Ga2S3 [Imm2] was studied in HSE03, where its theoretical Eg^dir equals 2.531 eV. In experiments on Ga2S3 (Cc), the band gap is 3.2 eV.